| Compound | Space group | Theory | Remark | Mixing energy relative to Pd2B and Ni2B in the Pnnm structure [meV per atom] |
|---|---|---|---|---|
| monoclinic Ni3PdB2 (nickel palladium boride) | Pm | HSE06 hybrid DFT | doubtful: it includes the strain energy of another functional's geometry | 55.37 |
| monoclinic NiPd7B4 (nickel palladium boride) | Cm | DFT (PBEsol) | doubtful: the cell and its end members may not have kept one structure | 36.35 |